First-principles data

clean Ir(111), O atom (bonded to C, and to 2 Ir of the surface) of intact adsorbed HCHO, adsorbate coverage of 0.98 per nm² by RPBE ΔSCF on r2SCAN+rVV10 geometries (remark: not checked against measurements; at best metastable, as a reacted form is lower) → O 1s XPS chemical shift referenced to O bonded to C in the free HCHO molecule after addition of the adsorbate-free surface's work function -3.47 eV
cobalt monosilicide (No. 198), substrate-free layer, 1.75 nm thick, parallel to the (100) plane, film of 32 atomic layers, two mixed Co/Si surfaces cut 1.32 Å above the underlying Co/Si layer, current along the more poorly conducting in-plane <100> direction at 300 K, site-projected using atomic spheres by r²SCAN (remark: magnetic here, unlike the bulk, perhaps spuriously; functionals differ widely on its moments) → G_layer/G_total (ballistic, layer 25 from the top, Si) 0.4 %, G_layer/G_total (ballistic, layer 26 from the top, Co) 8.8 %, G_layer/G_total (ballistic, layer 27 from the top, Co) 8.9 %, G_layer/G_total (ballistic, layer 28 from the top, Si) 0.6 %, G_layer/G_total (ballistic, layer 29 from the top, Si) 0.4 %, G_layer/G_total (ballistic, layer 30 from the top, Co) 11.7 %
bixbyite indium oxide, N_O-N_O pair, charge +1, spin 1/2, about C2 symmetry, nucleus: O with 4 In at 2.11 to 2.24 Å, 2.92 Å from the atom with the most spin, mean of 2 alike by HSE (remark: rough, as it's sensitive to the k-mesh) → isotropic part of the ¹⁷O hyperfine tensor 2.08 MHz, A_dip(¹⁷O) (A∥ = A_iso + 2A_dip) -1.24 MHz
amorphous Si3N4 surface with 4.3 NH2 nm⁻² and 4.3 NH nm⁻², reaction C5H7O2* + H2O → Hacac + OH* at a full inhibitor layer of acetylacetone (enol) (bound by Hacac + NH2* → C5H7O2* + NH3; 3.4 per nm²), slab cell with a surface area of 1.16 nm² by rev-vdW-DF2//r2SCAN+rVV10 (remark: r2SCAN+rVV10 missed its lab check on layers' densities and losses; a higher saddle may lie on the way; its edge-sharing tetrahedra may be unusually reactive; one patch of a glass that a learned potential made; the slab has a lower form) → Ea from the adsorbed state 0.90 eV, ETS relative to the separated reactants 0.55 eV
cubic strontium titanate (No. 221), Ru_Ti by r2SCAN with HSE06 band edges (remark: a further charge may be stable) → upper limit of the stable charge-state range 4 e, lowest stable defect charge state -2 e
CCHCHCHC adsorbed on the (10-12) facet of TaSi2 with Si as the terminating layer by optB88-vdW//rev-vdW-DF2 (remark: the same calculation in rev-vdW-DF2 missed its lab check) → formation energy referenced to gas-phase CH4 and H2 5.38 eV
an isolated pair of neutral Ar atoms, lowest electronic state found, spin-unrestricted by scalar-relativistic r2SCAN (remark: spin-contaminated, so the true ground state's may differ) → difference between the numbers of majority- and minority-spin electrons at 0.7 Å 2, difference between the numbers of majority- and minority-spin electrons at 1.1 Å 0.00
alpha-quartz silica, V_O-P_Si pair, charge 0, spin 1/2, about C1 symmetry, nucleus: Si with 3 O at 1.64 Å, with the most spin by HSE → ∫(ρ↑ − ρ↓) dV over the atom's Voronoi cell 0.417 electrons, net s-electron spin within the atom's projector augmented-wave sphere 0.104 electrons, p-orbital spin population in the atom's PAW sphere 0.114 electrons, d-orbital spin population in the atom's PAW sphere 0.011 electrons
gaseous GaMe(OtBu)⁺, singlet, cation of: (tert-butoxo)(methyl)gallium by ωB97X-D3(BJ) → ZPVE 4.427 eV
Al–Y co-doped polar o-phase ZrO2 (Pca2_1) with Al on 6.25% and Y on 6.25% of cation sites, compensated by vacancies on 3.12% of O sites, no applied stress, one SQS realization with cell contents Zr28Al2Y2O62 by r2SCAN+rVV10 (remark: a more distorted form of the stress-free polar phase is lower) → mean Bader net atomic charge on aluminum 2.59 e, mean Bader net atomic charge on zirconium 2.68 e, mean Bader net atomic charge on yttrium 2.23 e, mean Bader net atomic charge on oxygen -1.37 e
one H2 molecule on free-standing graphene with a divacancy, at the transition state for passing through by r2SCAN+rVV10 (remark: the molecule can also react with the sheet) → out-of-plane distance of the mass center from the middle plane of the sheet 0.00 Å, lateral COM distance from the defect centre 0.00 Å, acute angle between the molecule's axis and the sheet's normal 1 degrees, net molecular charge (Bader) -0.03 e, minimum molecule–sheet distance d(H_mol–C_sheet) 1.90 Å, H-H bond length in the molecule 0.713 Å
gas-phase CH3OH activation by CuCl through oxidative addition to yield CuH(CH3O)Cl by CCSD(T)//ωB97X-D3(BJ) (remark: the same calculation in ωB97M-V missed its lab check on activation energies; its basis overbinds saddles with such heavy atoms, so the barrier is probably too low) → ΔH‡(298 K) relative to separated reactants on the triplet surface 271.6 kJ mol⁻¹
an O vacancy near the interface of HfO2 on Si(001), 5.3 Å into the amorphous HfO2 from interface 1, the upper (001) face of Si against HfO2, at a site bonded to 3 Hf by HSE (remark: one site in one model; shallow levels aren't counted; the defect moves or rebonds away from this site; a lower structure may be missing) → stable defect charge state q from VBM to CBM of Si 2 e
the reaction CH3* → CH2* + H* on N-terminated ε-TaN(10-11) by harmonic transition-state theory on optB88-vdW//rev-vdW-DF2 (remark: the same calculation in rev-vdW-DF2 missed its lab check on barriers) → log10 k_fwd (s⁻¹) at 200 °C 6.5, log10 k_fwd (s⁻¹) at 300 °C 7.5, log10 k_fwd (s⁻¹) at 400 °C 8.2, log10 of the reverse rate constant in s⁻¹ at 300 °C, per site at unit coverages 2.4
aqueous conversion of [Zr(C6H5O7)(OH)(H2O)4] (square antiprismatic, singlet, ligand bound by 1 alcohol O and 2 carboxyl O, protonated at carboxyl O) to [Zr(C6H6O7)(OH)2(H2O)] (octahedral, singlet, ligand bound by 1 alcohol OH and 2 carboxyl O, protonated at carboxyl O and coordinated alcohol O), balanced by liquid water; ligand, in any protonation state: citrate by r2SCAN-D4/SMD//B3LYP-D4 with no outer waters (remark: not checked against measurements) → ΔG°(25 °C) -1.8 kJ mol⁻¹
amorphous InGaZnO_x (In/Ga/Zn molar ratio 2/1/2), In atom (bonded to 4 O and 1 H; to 5 O without the defect; 2.10 Å from the defect) at an O vacancy holding one H (charge +1; as H on metal; the missing O was bonded to 3 In; nearest metals In at 2.1 Å, In at 2.1 Å, In at 2.6 Å, In at 3.3 Å and Zn at 3.5 Å) by HSE06 on r2SCAN geometries (remark: such values missed their lab check, which had only other elements; a learned potential made the glass; the sign means little, as η is near 1) → ¹¹⁵In quadrupolar coupling constant C_Q 117 MHz